Calculated properties

aqueous [Zn(C2O4)(H2O)4], octahedral, singlet, ligand bound by 2 carboxyl O; ligand, in any protonation state: oxalate by B3LYP-D4/C-PCM with 12 explicit outer waters => mean bond length from Zn to the ligand's carboxyl O 2.110 Å, mean bond length from Zn to water 2.141 Å, number of hydrogen bonds donated to the outer waters 7, number of hydrogen bonds accepted from the outer waters 6
(111) surface of TiN with a full oxygen overlayer where the next nitrogen layer would lie and hydrogen on every third oxygen atom, C atom (in C4H8O; bonded to 2 H and 2 C; one of 2 alike) of reacted butanal (turned into C4H9O2 (with OH from the slab, on Ti)), coverage 1.08 per nm² by r2SCAN ΔSCF on r2SCAN+rVV10 geometries (remark: not checked against measurements; an idealized termination; other products may be lower) => initial-state part of the C 1s shift (relative to C bonded to 2 H and 2 C in gaseous butanal, 1.52 and 1.52 Å from its heavy neighbours, after adding the adsorbate-free surface's work function) -0.86 eV